First-principles data

Crystal & Case & Functional & Remark & Result \\
\hline
one Sn atom on free-standing monolayer h-BN with a single N vacancy & where it lands from below & r2SCAN+rVV10 & - & net atomic charge of Sn from Bader analysis 0.25 e; Hirshfeld moment on Sn 0.43 μ_B; total magnetisation 1 μ_B; shortest tin–boron distance 2.28 angstrom \\
W4 cluster adsorbed on clean alpha-Al$_{2}$O$_{3}$(0001) & unreacted adsorbed state & DFT-PBEsol & the same calculation in r2SCAN+rVV10 missed its lab check; the flat form isn't level & energy of the heaped or upright form less the flat-lying form -0.55 eV \\
electron-attachment-induced fragmentation of vapor-phase C$_{2}$H$_{5}$Br into CH$_{3}$CHBr⁻ and neutral H & parent molecule: bromoethane & PBE0-D3(BJ)//ωB97X-D3(BJ) & not checked against measurements & thermochemical threshold E$_{th}$(0 K) 3.45 eV \\
clean RuAl(110) surface & O atom (bonded to 2 Al and 2 Ru of the surface) of reacted NO (split into N (on Al and Ru) and O (on Al and Ru)), θ = 1.00 nm⁻² & r2SCAN ΔSCF on r2SCAN+rVV10 geometries & not checked against measurements; other products may be lower & O 1s binding energy shift relative to O bonded to 2 H in gas-phase H$_{2}$O, with the work function of the adsorbate-free surface added -5.60 eV; initial-state O 1s binding energy shift (vs. O bound to 2 H in gaseous H$_{2}$O, work function of the adsorbate-free surface added) 0.24 eV; screening contribution ΔE$_{scr}$ to the O 1s XPS shift from O with 2 H nearest neighbours in H$_{2}$O vapour, after adding the surface's pre-adsorption work function -5.84 eV \\
SiO2 on Si0.75Ge0.25(001) strained to Si & Si atom (bonded to 4 O at 1.59 to 1.73 Å; 2.4 Å from the defect's centre; 1.5 Å into the amorphous SiO2 from the interface) at interstitial H (charge +1; 1.4 Å into the amorphous SiO2 from the interface) in a stack & HSE06 ΔSCF & atoms' shifts narrowly missed their lab check; one small model of the interface; the alloy is an ordered stand-in; the frozen core made Si's shifts 12% too large in test molecules & XPS binding-energy shift of Si 2p from the same atom's defect-free value 1.34 eV \\
amorphous InGaZnO4 with 6.9 OH per nm² & Si atom (in Cl5Si2; bonded to 3 Cl and Si) of the adsorbed product of the step O-H* + Si2Cl6 → O-Si(SiCl3)Cl2* + HCl (SiCl3 = trichlorosilyl), coverage 0.86 per nm² & HSE06 ΔSCF on r2SCAN+rVV10 geometries & its lab check passed, but had no case like this; one small patch, and a learned potential made the glass; the surface is metastable, as it has a lower form; the product may have lower forms & BE(Si 2p3/2) relative to E$_{vac}$ of the surface prior to adsorption (single-line experimental calibration) 108.07 eV \\
[Fe(NH$_{2}$OH)(H$_{2}$O)$_{5}$]³⁺ in aqueous solution & octahedral, sextet, ligand bound by 1 O on N, protonated at amine N; ligand, in any protonation state: hydroxylamine & B3LYP-D4/C-PCM with 12 explicit outer waters & - & mean bond length from Fe to the ligand's O on N 1.968 Å; mean Fe–O(water) bond distance 2.050 angstrom; number of hydrogen bonds donated to outer-sphere water molecules 11; number of H-bonds accepted by the solute from the outer waters 1 \\
h-BN-like Al$_{0.83}$Sc$_{0.17}$N with 16.7% La substitution on the cation sublattice, layers constrained to be planar & stress-free, Al$_{32}$Sc$_{8}$La$_{8}$N$_{48}$ SQS supercell, one configuration & r2SCAN+rVV10 & not checked against measurements & a-axis length 3.519 angstrom; c 4.535 angstrom \\
Ge-doped tetragonal ZrO$_{2}$ (P42/nmc) with 9.38% of the cation sites substituted & stress-free, Zr$_{29}$Ge$_{3}$O$_{64}$ SQS supercell, one configuration & DFT-r2SCAN & not checked against measurements; the cell is held, and may deform if free & average high-frequency dielectric constant ε$_{∞}$ 4.97 \\
Al substituted at the W position in non-crystalline WN & site-averaged & PBEsol on r2SCAN geometries & not checked against measurements; a learned potential made the glass & E$_{sub}$ with μ_Al and μ_W set to the bulk elements -0.38 eV \\
reaction H2* + F* → HF* + H* on Si/Ti-terminated C54-TiSi2(131) (axes a < b < c) & - & harmonic transition-state theory on r2SCAN+rVV10//rev-vdW-DF2 & the same calculation in rev-vdW-DF2 missed its lab check on barriers & log10 of the site-normalized forward rate constant in s⁻¹ at unit coverages, 200 °C -4.0; log10 of the site-normalized forward rate constant in s⁻¹ at unit coverages, 300 °C -1.3; log10 of the site-normalized forward rate constant in s⁻¹ at unit coverages, 400 °C 0.6; log10(k$_{rev}$/s⁻¹) at 300 °C, per site at unit coverages 11.3 \\
an adlayer of OH on Ni/Si-terminated NiSi(111) & 1.16 nm² cell & optB88-vdW//rev-vdW-DF2 & not checked against measurements; the surface itself rearranges & average formation energy per adsorbate at a coverage of 12.1 nm⁻², relative to gas-phase H$_{2}$O and H$_{2}$ -1.07 eV \\
reaction cyclo[CCH2CHCHCHCHCHCH]* → CH2CCHCHCHCHCHCH* on Al-terminated θ-CuAl2(001) & - & RPBE//rev-vdW-DF2 & not checked against measurements & energy of reaction with all species adsorbed separately -0.64 eV \\
Pt6 cluster adsorbed on monolayer MoS$_{2}$ & unreacted adsorbed state & HSE06+D3(BJ)//r2SCAN+rVV10 & the same calculation in r2SCAN+rVV10 missed its lab check; the program warned about an electronic state & energy of the heaped or upright form less the flat-lying form -0.93 eV \\
reaction iPr-dad* → CH3CH(CH3)NCHCNCH(CH3)CH3* + H* on Co/Si-terminated CoSi(100) & iPr-dad: 1,4-diisopropyl-1,4-diazabutadiene & r2SCAN+rVV10//rev-vdW-DF2 & not checked against measurements; the energy of spin polarization is rev-vdW-DF2's; the slab's lower magnetic state isn't used & energy of reaction with all species adsorbed separately -0.30 eV \\
layered hexagonal phase of Al$_{0.75}$Sc$_{0.25}$N with hafnium on 6.25% of the cation sites and a compensating cation-vacancy concentration of 2.08% of those sites, constrained to stay flat & stress-free, Al$_{32}$Sc$_{12}$Hf$_{3}$N$_{48}$ SQS supercell, one configuration & r2SCAN+rVV10 & - & effective number of nearest neighbors of N 4.4; mean bond length of nitrogen atoms 2.003 angstrom \\